Crystal	Space group	Functional	CIE L*	Redness (a*)	Yellowness (b*)	CIE 1976 a,b chroma
Ca2Cu15Ga2	R-3m, No. 166	r2SCAN meta-GGA	86	1	4	4
Bi2PdO4	I4cm, No. 108	r2SCAN meta-GGA	55	-1	3	3
BaAuInGa2	Imm2	r2SCAN meta-GGA	79	3	3	4
Sc4SiC2Bi	P-6m2, No. 187	r2SCAN meta-GGA	77	0.00	4	4
Ca2NiCoO6	I4/m	r2SCAN+U	73	-4	-2	5
BaRhSn4	Cmcm, No. 63	r2SCAN meta-GGA	82	0.00	3	3
Cu3In	Pmmn	r2SCAN meta-GGA	82	21	19	28
Sn3TeS2	Immm	r2SCAN+rVV10	82	0.00	-2	2
TiGeSi	Fdd2	r2SCAN meta-GGA	76	1	0.00	2
Hf5P2Te4	R-3m, No. 166	r2SCAN+rVV10	73	2	0.00	2
Ti3MoIn2	Cmmm	r2SCAN meta-GGA	79	1	2	2
Y3SiS2	Immm, No. 71	r2SCAN meta-GGA	62	1	1	1
BaAu6Ge3	R3, No. 146	r2SCAN meta-GGA	81	1	2	3
inverse Heusler Fe2MnGa	-	r2SCAN meta-GGA	76	-1	2	2
Ba2Sb3	Immm, No. 71	r2SCAN+rVV10	75	2	0.00	2
LaPd3O4	Pm-3n, No. 223	r2SCAN meta-GGA	63	-1	-4	4